[DFT (r2SCAN)] Cl at the Σ9 symmetric tilt GB in fcc Ir with boundary plane (114) and tilt axis [1-10], substituting for Ir, 3.19 solute atoms per nm² (remark: a lower structure may exist): shortest Cl-Ir distance = 2.36 Å, shortest Cl-Cl distance = 2.72 Å, Bader charge of the Cl solute = -0.31 e, expansion normal to the boundary, relative to the clean one = 0.10 Å